{"compound": "lanthanum oxytelluride", "space_group": "I4/mmm", "method": "M06-HF", "calculated E_gap [eV]": 7.55}
{"compound": "Cu3PS4", "space_group": "P-43m", "method": "PBEsol", "E_f [eV per atom]": -0.30}
{"compound": "Mg2PN3", "space_group": "Cmc21", "system": "+2% biaxial strain parallel to (100), zero out-of-plane strain", "method": "DD-RSH-CAM", "calculated minimum direct energy gap [eV]": 6.597}
{"compound": "YRh2NiB", "space_group": "P4/mmm", "system": "under uniaxial strain of -2% in the [100] direction", "method": "r2SCAN-L", "N(E) within ~0.2 eV of E_F [states/eV per atom]": 0.075, "E_strain [meV atom⁻¹]": 5.055, "uniaxial stress σ (positive in tension) [GPa]": -5.804}